{"formula": "(010) Sn3Ge2Si surface", "sg": "Cm", "case": "4.3 Å thick hydrogen-passivated film", "xc": "HSE06", "theoretical band gap [eV]": 2.4}